1. ordered NbW0.8Mo0.2 in P4/mmm: r²SCAN calculated Eg 0.00 eV
2. Au3Ca2Sr2 in R-3m: r²SCAN average interband ε₂ between 800 and 2500 nm 37
3. Ir5Nb4Ti in P4/mmm: r²SCAN average volume per atom 15.7 Å³ per atom
4. Zn2AgY5 in I4/mcm: r²SCAN Fermi-level density of states 0.95 per eV per atom
5. YbAg2Si2 in I4/mmm: r²SCAN bare intraband plasma frequency ħω_p 4.41 eV, smallest eigenvalue of the unscreened plasma frequency tensor 4.16 eV, lowest bulk plasmon energy 14.93 eV, total solar absorptance of an opaque surface 46 %, visible light transmittance of a 10 nm film 35 %, spectral width of the hyperbolic regime 0.00 eV
6. CaPd4CuSn2 in R-3m: r²SCAN L* (CIELAB colour) 77, a* (CIELAB colour) 1, CIELAB b* 10, C*ab 10
7. LiNbO3 in Pnma: HSE06 calculated direct gap Eg^dir 3.98 eV, calculated band gap with SOC 3.91 eV; vs measured: LiNbO3 (R3c): smallest direct gap 3.8 eV (single crystal, optical absorption), optical gap 3.85 eV (single crystal, congruent composition, absorption edge at 322 nm)
8. Sc2TaCo2 in Immm: r²SCAN bulk modulus of elasticity 115 GPa
9. DyKRb2F6 in P2_1/c: r²SCAN electron effective mass at 7° from the normal to the ab plane 0.53 m_0, effective electron mass m*e (⊥ to that direction) 0.54 m_0
10. Ga5Au in C2/m: r²SCAN bare intraband plasma frequency ħω_p 5.94 eV, smallest eigenvalue of the unscreened plasma frequency tensor 4.81 eV, lowest bulk plasmon energy 14.19 eV, localised surface plasmon Q factor (−ε1/ε2) for 633 nm light 0.72, total solar absorptance of an opaque surface 22 %, visible light transmittance of a 10 nm film 10 %
11. Nb3Ti2Si4 in P2_1/c: r²SCAN formation enthalpy -0.74 eV per atom
12. Pd4Zr3Ge4 in Immm: r²SCAN imaginary dielectric function ε2 (interband only) at 0.5 eV 61, imaginary dielectric function ε2 (interband only) at 0.75 eV 35, imaginary dielectric function ε2 (interband only) at 1 eV 29, imaginary dielectric function ε2 (interband only) at 1.25 eV 29, imaginary dielectric function ε2 (interband only) at 1.5 eV 24, imaginary dielectric function ε2 (interband only) at 2 eV 19
13. Ba8P3NBr4 in R-3m: r2SCAN+rVV10 number of 5p electrons per barium atom in filled states 6.0, band center ε_5p − E_VBM of occupied Ba states -12.83 eV, number of 3p electrons per phosphorus atom in filled states 4.9, band center ε_3p − E_VBM of occupied P states -0.50 eV, number of 2p electrons per nitrogen atom in filled states 4.8, band center ε_2p − E_VBM of occupied N states -0.21 eV
14. Ga2Ag4La in Cmmm: r²SCAN compression modulus 86 GPa
15. La4Si2O7S3 in I41/amd: r2SCAN shifted to the HSE06 gap n∞ 2.14, electronic dielectric constant 4.58, optical constant n at 589 nm 2.21, Δn(λ → ∞) 0.012, optical anisotropy Δn (589 nm) 0.012, Abbe number 22
16. Ca2AgPuO6 in C2/m: r2SCAN+U number of 4d electrons per silver atom in filled states 9.7, band center ε_4d − E_VBM of occupied Ag states -2.62 eV, number of 6d electrons per plutonium atom in filled states 1.7, band center ε_6d − E_VBM of occupied Pu states -4.63 eV, number of 5f electrons per plutonium atom in filled states 4.7, band center ε_5f − E_VBM of occupied Pu states -2.98 eV